{"compound": "SrAg2GaSi", "space_group": "I4mm", "system": "(100) surface, 8.9 Å film", "method": "hybrid DFT (HSE06)", "work function [eV]": 3.38}
{"compound": "B1 Co2 Fe1", "system": "(010) film, ~10 Å thick, outermost Co replaced by Mn", "method": "hybrid DFT (HSE06)", "remark": "doubtful", "work function [eV]": 3.61}
{"compound": "Bi1 Sc5", "space_group": "Cmmm, #65", "system": "(100) slab, slab thickness = 8.9 Å", "method": "DFT (LDA)", "work function [eV]": 2.69}
{"compound": "Ga2AlB2As5", "space_group": "R3m", "system": "(11-20) surface, 5.6 Å film", "method": "DFT (LDA)", "work function [eV]": 5.14}
{"compound": "Nb6C5N", "space_group": "P-31m", "system": "(10-10) surface, 13.8 Å film", "method": "DFT (r2SCAN)", "work function [eV]": 4.17}
{"compound": "Hg3 Y1", "space_group": "P63/mmc, #194", "system": "(0001) slab, slab thickness = 9.7 Å", "method": "TM", "work function [eV]": 3.94}
{"compound": "ScPdAuZn", "space_group": "F-43m", "system": "(110) surface, 13.5 Å film", "method": "DFT (LDA)", "work function [eV]": 4.37}
{"compound": "Hf2 Se10 Ti2 V1", "space_group": "C2/m, #12", "system": "sheet, 2L", "method": "rVV10", "work function [eV]": 5.63}